Relaxed structures from a DFT study of AlH(CH3)2 adsorbed on Al-terminated Al3Ta(110) precovered with 5.7 I per nm²

They can include metastable forms and reference structures, such as a clean host or a free molecule. Learned potentials proposed many of the starting structures, and made any amorphous part.

A slab (Al67C2H7I8Ta18), relaxed in rev-vdW-DF2 with the first 48 atoms held:
102
Lattice="10.8783 0 0 -2.7196 12.8247 0 0 0 27.5" pbc="T T F"
Al 1.36 2.138 6
Al 4.079 2.138 6
Al 6.799 2.138 6
Al 9.518 2.138 6
Al -1.36 6.412 6
Al 1.36 6.412 6
Al 4.079 6.412 6
Al 6.799 6.412 6
Al -1.36 10.687 6
Al 1.36 10.687 6
Al 4.079 10.687 6
Al 6.799 10.687 6
Al 0 0 7.36
Ta 2.72 0 7.36
Al 5.439 0 7.36
Ta 8.159 0 7.36
Ta 0 4.275 7.36
Al 2.72 4.275 7.36
Ta 5.439 4.275 7.36
Al 8.159 4.275 7.36
Al 0 8.55 7.36
Ta 2.72 8.55 7.36
Al 5.439 8.55 7.36
Ta 8.159 8.55 7.36
Al 1.36 2.138 8.72
Al 4.079 2.138 8.72
Al 6.799 2.138 8.72
Al 9.518 2.138 8.72
Al -1.36 6.412 8.72
Al 1.36 6.412 8.72
Al 4.079 6.412 8.72
Al 6.799 6.412 8.72
Al -1.36 10.687 8.72
Al 1.36 10.687 8.72
Al 4.079 10.687 8.72
Al 6.799 10.687 8.72
Ta 0 0 10.079
Al 2.72 0 10.079
Ta 5.439 0 10.079
Al 8.159 0 10.079
Al 0 4.275 10.079
Ta 2.72 4.275 10.079
Al 5.439 4.275 10.079
Ta 8.159 4.275 10.079
Ta 0 8.55 10.079
Al 2.72 8.55 10.079
Ta 5.439 8.55 10.079
Al 8.159 8.55 10.079
Al 1.37 2.149 11.438
Al 4.084 2.126 11.403
Al 6.799 2.126 11.402
Al 9.521 2.148 11.441
Al 1.345 6.419 11.429
Al 6.807 6.401 11.41
Al 9.512 6.407 11.447
Al -1.356 10.689 11.374
Al 1.362 10.693 11.397
Al 6.795 10.678 11.411
Al 4.074 6.413 11.454
Al 4.082 10.687 11.47
Ta 8.165 0.032 12.733
Ta 0.005 4.298 12.72
Ta 5.439 4.253 12.691
Ta 2.702 8.543 12.706
Ta 2.731 0.044 12.88
Al 8.162 4.238 12.935
Al -0.009 8.5 12.95
Ta 8.141 8.496 12.869
Al 2.73 4.327 13.012
Al 5.399 8.525 13.029
Al 2.748 12.815 12.974
Al -0.006 0.101 13.062
Al 1.469 10.559 14.005
Al -1.417 10.683 13.972
Al 6.697 10.798 14.014
Al 6.83 2.134 14.099
Al 4.114 2.221 14.104
Al 6.739 6.303 14.104
Al 1.393 6.425 14.148
Al 9.527 2.207 14.194
Al 1.345 2.273 14.184
Al 4.074 6.41 14.248
Al -1.324 6.298 14.252
Al 4.088 10.682 14.273
H 9.325 2.392 15.906
I 7.885 9.297 15.924
I 0.111 11.884 15.934
I 7.907 5.495 16.402
I 5.523 1.92 16.505
I 0.415 7.273 16.487
H 7.844 12.438 16.476
I 4.167 6.286 16.836
I 1.587 2.817 16.904
I 3.917 10.604 16.865
Al 9.963 1.91 17.436
C 7.385 12.786 17.415
H 6.399 12.301 17.499
H 8.014 12.42 18.243
H 9.525 4.057 18.829
H 8.128 2.957 18.904
C 9.229 3 18.888
H 9.588 2.604 19.852

A slab (Al67C2H7I8Ta18), relaxed in rev-vdW-DF2 with the first 48 atoms held:
102
Lattice="10.8783 0 0 -2.7196 12.8247 0 0 0 27.5" pbc="T T F"
Al 1.36 2.138 6
Al 4.079 2.138 6
Al 6.799 2.138 6
Al 9.518 2.138 6
Al -1.36 6.412 6
Al 1.36 6.412 6
Al 4.079 6.412 6
Al 6.799 6.412 6
Al -1.36 10.687 6
Al 1.36 10.687 6
Al 4.079 10.687 6
Al 6.799 10.687 6
Al 0 0 7.36
Ta 2.72 0 7.36
Al 5.439 0 7.36
Ta 8.159 0 7.36
Ta 0 4.275 7.36
Al 2.72 4.275 7.36
Ta 5.439 4.275 7.36
Al 8.159 4.275 7.36
Al 0 8.55 7.36
Ta 2.72 8.55 7.36
Al 5.439 8.55 7.36
Ta 8.159 8.55 7.36
Al 1.36 2.138 8.72
Al 4.079 2.138 8.72
Al 6.799 2.138 8.72
Al 9.518 2.138 8.72
Al -1.36 6.412 8.72
Al 1.36 6.412 8.72
Al 4.079 6.412 8.72
Al 6.799 6.412 8.72
Al -1.36 10.687 8.72
Al 1.36 10.687 8.72
Al 4.079 10.687 8.72
Al 6.799 10.687 8.72
Ta 0 0 10.079
Al 2.72 0 10.079
Ta 5.439 0 10.079
Al 8.159 0 10.079
Al 0 4.275 10.079
Ta 2.72 4.275 10.079
Al 5.439 4.275 10.079
Ta 8.159 4.275 10.079
Ta 0 8.55 10.079
Al 2.72 8.55 10.079
Ta 5.439 8.55 10.079
Al 8.159 8.55 10.079
Al 6.792 2.139 11.448
Al 9.531 2.128 11.409
Al 1.361 6.418 11.37
Al 4.085 6.417 11.395
Al 9.51 6.4 11.403
Al 1.36 10.709 11.449
Al 4.075 10.687 11.383
Al 6.796 10.682 11.403
Al 1.359 2.125 11.455
Al 4.066 2.123 11.482
Al 6.799 6.407 11.469
Al -1.357 10.698 11.452
Ta 5.428 4.253 12.713
Ta 8.155 8.573 12.694
Ta 5.436 12.822 12.692
Ta 2.698 0.006 12.834
Al 5.452 0.046 12.933
Ta -0.018 4.241 12.86
Al 2.703 4.263 12.932
Ta 2.737 8.603 12.872
Al 8.127 4.274 13.014
Al 5.471 8.533 12.974
Al -0.008 8.625 12.977
Al 8.139 12.796 12.971
Al 4.189 6.284 14.012
Al 1.306 6.415 13.976
Al 9.395 6.566 14.007
Al 9.464 2.057 14.103
Al 6.847 10.683 14.098
Al 4.177 10.76 14.056
Al 1.365 2.093 14.233
Al -1.373 10.648 14.213
Al 1.412 10.761 14.234
Al 6.835 2.18 14.254
Al 4.144 2.262 14.293
Al 6.791 6.419 14.274
H 4.614 1.174 15.538
Al 3.291 0.039 15.661
I -0.355 5.131 15.934
I 2.812 7.62 15.937
H 2.576 10.278 16.247
C 1.971 11.2 16.239
I -0.25 1.313 16.402
I 3.054 3.62 16.41
I 5.572 10.524 16.486
H 2.692 11.997 16.499
I -1.211 9.596 16.638
I 6.993 2.292 16.855
I 6.675 6.48 16.86
H 1.283 11.036 17.079
C 2.786 0.276 17.567
H 2.237 1.189 17.808
H -0.499 12.234 17.939
H 3.751 0.322 18.101

A slab (Al67C2H7I8Ta18), relaxed in rev-vdW-DF2 with the first 48 atoms held:
102
Lattice="10.8783 0 0 -2.7196 12.8247 0 0 0 27.5" pbc="T T F"
Al 1.36 2.138 6
Al 4.079 2.138 6
Al 6.799 2.138 6
Al 9.518 2.138 6
Al -1.36 6.412 6
Al 1.36 6.412 6
Al 4.079 6.412 6
Al 6.799 6.412 6
Al -1.36 10.687 6
Al 1.36 10.687 6
Al 4.079 10.687 6
Al 6.799 10.687 6
Al 0 0 7.36
Ta 2.72 0 7.36
Al 5.439 0 7.36
Ta 8.159 0 7.36
Ta 0 4.275 7.36
Al 2.72 4.275 7.36
Ta 5.439 4.275 7.36
Al 8.159 4.275 7.36
Al 0 8.55 7.36
Ta 2.72 8.55 7.36
Al 5.439 8.55 7.36
Ta 8.159 8.55 7.36
Al 1.36 2.138 8.72
Al 4.079 2.138 8.72
Al 6.799 2.138 8.72
Al 9.518 2.138 8.72
Al -1.36 6.412 8.72
Al 1.36 6.412 8.72
Al 4.079 6.412 8.72
Al 6.799 6.412 8.72
Al -1.36 10.687 8.72
Al 1.36 10.687 8.72
Al 4.079 10.687 8.72
Al 6.799 10.687 8.72
Ta 0 0 10.079
Al 2.72 0 10.079
Ta 5.439 0 10.079
Al 8.159 0 10.079
Al 0 4.275 10.079
Ta 2.72 4.275 10.079
Al 5.439 4.275 10.079
Ta 8.159 4.275 10.079
Ta 0 8.55 10.079
Al 2.72 8.55 10.079
Ta 5.439 8.55 10.079
Al 8.159 8.55 10.079
Al 1.352 2.141 11.414
Al 4.076 2.139 11.41
Al 6.797 2.139 11.404
Al 9.519 2.131 11.42
Al 1.388 6.401 11.408
Al 4.088 6.411 11.447
Al 6.802 6.426 11.419
Al -1.347 10.694 11.403
Al 4.047 10.664 11.409
Al 6.79 10.684 11.424
Al -1.348 6.425 11.45
Al 1.355 10.662 11.621
Ta 8.137 0.016 12.72
Ta 0.002 4.275 12.7
Ta 5.445 4.287 12.716
Ta 8.187 8.574 12.73
Ta 2.697 0.054 12.788
Ta 2.762 8.459 12.8
Al 5.435 0.012 12.928
Al 2.721 4.277 12.934
Al 10.845 0.035 12.995
Al 0.011 8.501 12.956
Al 5.476 8.544 12.981
Al 8.169 4.314 13.061
Al 1.327 2.188 14.128
Al 4.079 2.218 14.119
Al 6.827 2.163 14.098
Al 9.488 2.157 14.125
Al 1.328 6.306 14.121
Al 6.851 6.437 14.124
Al -1.364 10.691 14.057
Al 4.169 10.74 14.057
Al 6.871 10.694 14.13
Al -1.353 6.415 14.234
Al 4.112 6.346 14.263
Al 0.884 11.938 15.053
I 2.198 9.524 15.539
I 2.407 5.455 16.445
I -0.132 1.961 16.538
I 5.62 2.273 16.547
I 5.846 6.966 16.515
I 5.679 11.002 16.536
H 1.394 12.514 16.536
I -1.22 6.611 16.822
I -1.269 10.774 17.053
H 2.563 1.819 18.097
Al 0.761 12.216 18.141
H 1.924 9.949 18.713
C 2.82 1.081 18.869
H 3.051 11.316 18.871
C 2.008 10.997 19.032
H 1.921 0.919 19.486
H 3.592 1.528 19.516
H 1.822 11.028 20.119

A slab (Al67C2H7I8Ta18), relaxed in rev-vdW-DF2 with the first 48 atoms held:
102
Lattice="10.8783 0 0 -2.7196 12.8247 0 0 0 27.5" pbc="T T F"
Al 1.36 2.138 6
Al 4.079 2.138 6
Al 6.799 2.138 6
Al 9.518 2.138 6
Al -1.36 6.412 6
Al 1.36 6.412 6
Al 4.079 6.412 6
Al 6.799 6.412 6
Al -1.36 10.687 6
Al 1.36 10.687 6
Al 4.079 10.687 6
Al 6.799 10.687 6
Al 0 0 7.36
Ta 2.72 0 7.36
Al 5.439 0 7.36
Ta 8.159 0 7.36
Ta 0 4.275 7.36
Al 2.72 4.275 7.36
Ta 5.439 4.275 7.36
Al 8.159 4.275 7.36
Al 0 8.55 7.36
Ta 2.72 8.55 7.36
Al 5.439 8.55 7.36
Ta 8.159 8.55 7.36
Al 1.36 2.138 8.72
Al 4.079 2.138 8.72
Al 6.799 2.138 8.72
Al 9.518 2.138 8.72
Al -1.36 6.412 8.72
Al 1.36 6.412 8.72
Al 4.079 6.412 8.72
Al 6.799 6.412 8.72
Al -1.36 10.687 8.72
Al 1.36 10.687 8.72
Al 4.079 10.687 8.72
Al 6.799 10.687 8.72
Ta 0 0 10.079
Al 2.72 0 10.079
Ta 5.439 0 10.079
Al 8.159 0 10.079
Al 0 4.275 10.079
Ta 2.72 4.275 10.079
Al 5.439 4.275 10.079
Ta 8.159 4.275 10.079
Ta 0 8.55 10.079
Al 2.72 8.55 10.079
Ta 5.439 8.55 10.079
Al 8.159 8.55 10.079
Al 4.054 10.696 11.334
Al 1.373 2.135 11.409
Al 4.08 2.128 11.413
Al 6.805 2.132 11.414
Al 9.527 2.128 11.404
Al -1.35 6.413 11.422
Al 1.393 6.43 11.437
Al 6.784 6.388 11.415
Al -1.38 10.688 11.438
Al 6.782 10.682 11.379
Al 1.343 10.707 11.468
Al 4.077 6.4 11.604
Ta 0.029 4.263 12.714
Ta 8.114 8.528 12.699
Ta 2.687 0.007 12.824
Ta 5.481 4.205 12.796
Ta 2.676 8.617 12.753
Al 5.419 0.02 12.919
Ta 8.153 0.012 12.858
Al 5.414 8.51 12.881
Al 2.749 4.34 13.001
Al 8.201 4.299 13.029
Al -0.048 8.556 13.029
Al 8.151 12.822 12.978
Al 4.001 10.645 13.897
Al 6.885 10.569 13.992
Al 1.35 2.168 14.101
Al 4.105 2.151 14.076
Al 6.852 2.176 14.143
Al 9.546 2.194 14.104
Al 1.197 6.343 14.138
Al 6.734 6.408 14.09
Al 9.407 6.459 14.137
Al -1.375 10.644 14.182
Al 1.348 10.683 14.265
I 3.232 7.439 15.373
Al 5.246 4.487 15.508
Al 3.181 0.121 15.591
H 4.401 1.487 15.603
I 5.36 11.797 15.915
C 1.731 10.873 16.288
H 2.346 9.957 16.381
I -0.116 1.859 16.495
I -0.34 6.433 16.564
I -1.97 10.256 16.73
H 2.371 11.681 16.677
I 6.952 2.642 16.831
I 6.567 6.591 16.825
H 0.888 10.726 16.978
I 3.241 4.149 17.115
C 2.92 0.381 17.534
H 2.529 1.38 17.751
H 3.919 0.317 17.997
H -0.452 12.453 17.991

A slab (Al67C2H7I8Ta18), relaxed in rev-vdW-DF2 with the first 48 atoms held:
102
Lattice="10.8783 0 0 -2.7196 12.8247 0 0 0 27.5" pbc="T T F"
Al 1.36 2.138 6
Al 4.079 2.138 6
Al 6.799 2.138 6
Al 9.518 2.138 6
Al -1.36 6.412 6
Al 1.36 6.412 6
Al 4.079 6.412 6
Al 6.799 6.412 6
Al -1.36 10.687 6
Al 1.36 10.687 6
Al 4.079 10.687 6
Al 6.799 10.687 6
Al 0 0 7.36
Ta 2.72 0 7.36
Al 5.439 0 7.36
Ta 8.159 0 7.36
Ta 0 4.275 7.36
Al 2.72 4.275 7.36
Ta 5.439 4.275 7.36
Al 8.159 4.275 7.36
Al 0 8.55 7.36
Ta 2.72 8.55 7.36
Al 5.439 8.55 7.36
Ta 8.159 8.55 7.36
Al 1.36 2.138 8.72
Al 4.079 2.138 8.72
Al 6.799 2.138 8.72
Al 9.518 2.138 8.72
Al -1.36 6.412 8.72
Al 1.36 6.412 8.72
Al 4.079 6.412 8.72
Al 6.799 6.412 8.72
Al -1.36 10.687 8.72
Al 1.36 10.687 8.72
Al 4.079 10.687 8.72
Al 6.799 10.687 8.72
Ta 0 0 10.079
Al 2.72 0 10.079
Ta 5.439 0 10.079
Al 8.159 0 10.079
Al 0 4.275 10.079
Ta 2.72 4.275 10.079
Al 5.439 4.275 10.079
Ta 8.159 4.275 10.079
Ta 0 8.55 10.079
Al 2.72 8.55 10.079
Ta 5.439 8.55 10.079
Al 8.159 8.55 10.079
Al 1.359 2.14 11.429
Al 4.069 2.141 11.427
Al 6.792 2.131 11.411
Al 9.522 2.132 11.413
Al 4.087 6.421 11.425
Al 9.511 6.412 11.424
Al -1.358 10.668 11.403
Al 4.084 10.685 11.414
Al 6.8 10.672 11.418
Al 1.358 6.42 11.454
Al 6.806 6.416 11.453
Al 1.357 10.69 11.459
Ta 2.707 0.021 12.72
Ta 8.157 0.025 12.718
Ta 0.001 4.271 12.717
Ta 5.435 4.287 12.723
Ta 2.729 8.565 12.712
Al 8.152 4.259 12.948
Ta 8.163 8.518 12.889
Al 5.429 0.003 12.987
Al 10.868 0.039 12.953
Al 0.032 8.545 13.004
Al 5.431 8.55 12.979
Al 2.716 4.298 13.092
Al -1.267 10.81 14.018
Al 1.374 2.136 14.15
Al 4.06 2.128 14.144
Al 6.82 2.145 14.115
Al 9.516 2.168 14.13
Al -1.309 6.314 14.134
Al 4.031 6.437 14.121
Al 4.003 10.659 14.1
Al 6.715 10.786 14.115
Al 1.366 6.431 14.215
Al 6.762 6.31 14.269
Al 1.368 10.704 14.253
I 8.421 9.326 15.903
I 8.438 5.419 16.418
I -0.053 1.664 16.496
I 5.553 2.061 16.489
I 5.001 6.994 16.514
I 5.083 11.118 16.492
I 1.074 7.093 16.773
I 1.065 11.142 16.8
H 2.465 3.809 16.97
C 2.74 3.909 18.035
H 3.788 4.243 18.072
H 2.693 2.898 18.474
H -0.749 3.958 18.755
Al 1.55 5.175 18.983
C -0.275 4.627 19.49
H -0.946 5.485 19.654
H 2.233 6.365 19.819
H -0.232 4.074 20.445
